Calculations on the (10-10) facet of ReO3 (rhenium trioxide) (space group P6/mmm, no. 191) (15.4 Å film) with DFT-LDA (remark: doubtful: it includes the strain energy of another functional's geometry) yield a specific surface energy of 1.4 J/m^2. Calculations on the (100) facet of LaNb2Al4 (space group I4/mmm, no. 139) (10.5 Å film) with PET-MAD-S 1.6 (machine-learned potential) yield a specific surface energy of 1.7 J/m^2. Calculations on the (010) facet of La3RuSn (space group P21/m, no. 11) (10.9 Å film) with MACE-MPA-0 (machine-learned potential) yield a specific surface energy of 0.9 J/m^2. With PET-OMat-S (machine-learned potential), we obtain for the (110) facet of MgRuIrSn (space group F-43m, no. 216) (8.9 Å film) a specific surface energy of 1.6 J/m^2. Calculations on the (010) facet of Hf6C5O (space group C2/m, no. 12) (4.9 Å film) with r2SCAN+D3(BJ)-ATM yield a specific surface energy of 4.6 J/m^2. With HSE, we obtain for the (001) facet of Cd3O2Cl2 (space group P21/c, no. 14) (8.9 Å film) a specific surface energy of 0.5 J/m^2. With vdW-DF, we obtain for the (100) surface of Ba3Sr (space group C2/m) (15.3 Å film) (remark: doubtful: it includes the strain energy of another functional's geometry) a specific surface energy of 0.5 J/m^2. Calculations on the (001) facet of CaCuO2 (space group Cmcm, no. 63) (3.8 Å film) with r²SCAN yield a specific surface energy of 1.1 J/m^2. With HSE, we obtain for the (010) facet of YScMn2CSi2 (space group Cm, no. 8) (7.4 Å film) (remark: doubtful: it includes the strain energy of another functional's geometry) a specific surface energy of 1.6 J/m^2. Calculations on the (101) surface of Ba4AgIn (space group P4/mmm) (7.9 Å film) with r2SCAN+SOC (remark: doubtful: it includes the strain energy of another functional's geometry) yield a specific surface energy of 0.4 J/m^2. With HSE, we obtain for the (110) facet of CrRu2Zn (space group P4/mmm, no. 123) (6.1 Å film) (remark: doubtful: it includes the strain energy of another functional's geometry) a specific surface energy of 2.7 J/m^2. With r²SCAN, we obtain for the (010) facet of La2PtAs (space group Cmcm, no. 63) (11.8 Å film) a specific surface energy of 0.6 J/m^2. With r²SCAN, we obtain for the (100) facet of layered perovskite Sr2VO4 (9.4 Å film) a specific surface energy of 1.2 J/m^2. With GGA-PBEsol, we obtain for the (11-20) facet of BeHgZn2S4 (space group R3m, no. 160) (5.6 Å film) a specific surface energy of 0.4 J/m^2. Calculations on the (001) surface of ScPdP (space group Pnma) (11.2 Å film) with MACE-MPA-0 (machine-learned potential) yield a specific surface energy of 1.6 J/m^2. Calculations on the (010) surface of Mg2C3 (space group C2/m) (9.3 Å film) with HSE yield a specific surface energy of 0.7 J/m^2. Calculations on the (100) facet of V6Mo (space group C2/m, no. 12) (17.8 Å film) with r²SCAN yield a specific surface energy of 3.0 J/m^2. With r²SCAN, we obtain for the (100) facet of Cs2SnCl3Br (space group I4mm, no. 107) (8.2 Å film) a specific surface energy of 0.1 J/m^2. Calculations on the (11-20) facet of Ba4N2HBr (space group R-3m, no. 166) (4.0 Å film) with HISS (remark: doubtful: it includes the strain energy of another functional's geometry) yield a specific surface energy of 0.3 J/m^2. With r²SCAN, we obtain for the (100) surface of ZrIrPtZn (space group I-4m2) (4.1 Å film) a specific surface energy of 2.0 J/m^2. With r2SCAN+rVV10, we obtain for the (010) facet of Ta3W2Mo2 (space group P-1, no. 2) (11.9 Å film) a specific surface energy of 3.7 J/m^2. Calculations on the (10-10) surface of ZrNiAuAl (space group P-3m1) (3.7 Å film) with WC (remark: doubtful: it includes the strain energy of another functional's geometry) yield a specific surface energy of 2.4 J/m^2. Calculations on the (100) facet of Ti5Si (space group Cmmm, no. 65) (5.9 Å film) with GGA-PBEsol yield a specific surface energy of 1.9 J/m^2. With rev-vdW-DF2, we obtain for the (001) facet of AuAlS2 (space group C2/c, no. 15) (14.6 Å film) (remark: doubtful: it includes the strain energy of another functional's geometry) a specific surface energy of 0.5 J/m^2.